Calculations on AlCl3 adsorbed on bare bixbyite Y2O3(111) (coverage 0.52 per nm², reacted: split into AlCl2 (on O and Y) and Cl (on Y), 1 Al-Cl bond opened) with ωB97M-V//r2SCAN+rVV10 (remark: not checked against measurements; counts from the monomer, though the vapour can be largely dimers; other products may be lower) yield a reactive adsorption energy relative to the gas-phase molecule (negative = exothermic) of -4.64 eV.
Calculations on Ti(NMe2)4 adsorbed on bare W(110) (coverage 0.88 per nm², reacted: split into TiC8H23N4 (on W) and H (on W), 2 C-H bonds opened and 1 Ti-H bond formed) with rev-vdW-DF2 (remark: the same calculation in r2SCAN+rVV10 missed its lab check; other products may be lower) yield a reactive adsorption energy relative to the gas-phase molecule (negative = exothermic) of -4.23 eV.
Calculations on acetic acid adsorbed on bare hexagonal La2O3(0001) (coverage 0.83 per nm², reacted: split into C2H3O2 (on La) and H (on O), 1 O-H bond opened) with ωB97M-V//r2SCAN+rVV10 (remark: other products may be lower) yield a reactive adsorption energy relative to the gas-phase molecule (negative = exothermic) of -1.93 eV.
With RPBE-D3//r2SCAN+rVV10, we obtain for NH3 adsorbed on chlorinated α-Al2O3(0001), with 5.1 terminal Cl and 5.1 bridging OH per nm² (coverage 0.73 per nm², reacted: NH4 (with H from the surface, unbound)) (remark: not checked against measurements; other products may be lower) a reactive adsorption energy relative to the gas-phase molecule (negative = exothermic) of -1.57 eV.
With ωB97M-V//r2SCAN+rVV10, we obtain for AlEt3 adsorbed on bare β-Ga2O3(010) (coverage 0.73 per nm², reacted: split into AlC4H10 (on Ga and O) and C2H5 (on Ga), 1 Al-C bond opened) (remark: not checked against measurements; counts from the monomer, though the vapour can be largely dimers; the surface is metastable, as it has a lower form; other products may be lower) a reactive adsorption energy relative to the gas-phase molecule (negative = exothermic) of -5.28 eV.
With RPBE-D3//r2SCAN+rVV10, we obtain for phenol adsorbed on hydroxylated monoclinic ZrO2(-111), with 4.5 bridging OH per nm² (coverage 0.75 per nm², reacted: split into C6H5O (on Zr) and H (on O), 1 O-H bond opened) (remark: not checked against measurements; other products may be lower) a reactive adsorption energy relative to the gas-phase molecule (negative = exothermic) of -1.60 eV.
Calculations on F2 adsorbed on bare monoclinic HfO2(-111) (coverage 0.76 per nm², reacted: split into 2 × F (on Hf), 1 F-F bond opened) with ωB97M-V//r2SCAN+rVV10 (remark: not checked against measurements) yield a reactive adsorption energy relative to the gas-phase molecule (negative = exothermic) of -3.87 eV.
Calculations on atomic H adsorbed on GaAs(100)-(2×2), ending in As dimers with one H each (coverage 0.78 per nm², reacted: H2 (with H from the surface, unbound)) with RPBE-D3//r2SCAN+rVV10 (remark: not checked against measurements; other products may be lower) yield a reactive adsorption energy relative to the gas-phase molecule (negative = exothermic) of -1.67 eV.